Simulation summary

* orthorhombic LuBi3O4Se2 (space group Amm2): HSE06+D3 computed direct band gap 2.63 eV, ρ_calc 9.90 g/cc, decomposition energy (negative if stable) 53 meV atom⁻¹
* Tl2ScInTe4 (space group I-42m): HSE06 computed direct band gap 1.40 eV
* orthorhombic ordered In0.25Al0.75As (space group Pmn2_1): HSE06 computed direct band gap 2.17 eV
* RaSrI4 (space group P21/m): HSEsol computed direct band gap 4.20 eV, ρ_calc 5.55 g/cc, decomposition energy (negative if stable) 19 meV atom⁻¹
* orthorhombic RbCaZrF7 (space group Cmcm): HSE06 computed direct band gap 8.45 eV
* CdSi4P4Te (space group P21/m): r2SCAN+rVV10 computed direct band gap 0.80 eV
* trigonal TiFeCo2Al2 (space group P-3m1): r2SCAN computed direct band gap 0.28 eV
* trigonal MnFeF5 (space group P321): r2SCAN+U computed direct band gap 2.69 eV